Crystal & Symmetry & Case & Functional & Remark & Magnetic moment [μB/atom] \\
\hline
Sr2Mn2ZnAs3 & I4mm & - & DFT-PBEsol & not the ground state & 0.69 \\
Ba2MnCdO4 & P4/mmm & +2.4% biaxial strain in the (001) plane & DFT-PBEsol & - & 0.00 \\
triclinic CaMn₂Si₂O₈ & P1 & - & PBE+U & - & 0.61 \\
monoclinic Fe₂Ga₂SiO₈ & C2/m & - & DFT (r2SCAN) & - & 0.00 \\
tetragonal Ti₅Co₁₁ & P4mm & +0.8% (100) biaxial strain & DFT-PBEsol & - & 0.42 \\
MnCl2 & C2/m & - & LDA+U & - & 0.00 \\
orthorhombic Hf₂ZrVO₈ & Cmmm & -3.6% (001) biaxial strain & DFT (r2SCAN) & - & 0.08 \\
orthorhombic CoAg₂Cu & Pmm2 & at 12 GPa & DFT-PBE & - & 0.38 \\
tetragonal TlKMnF₄ & I4mm & - & hybrid DFT (HSE06) & - & 0.71 \\
Li2Mn3GaO8 & R-3m & +1.5% shear strain between [11-20] and [0001] & DFT (r2SCAN) & - & 0.57 \\
Li2MnFeO4 & P2 & - & DFT-PBEsol & - & 0.00 \\
tetragonal LiLaRu₂O₆ & P4/mmm & - & optB88-vdW & - & 0.11 \\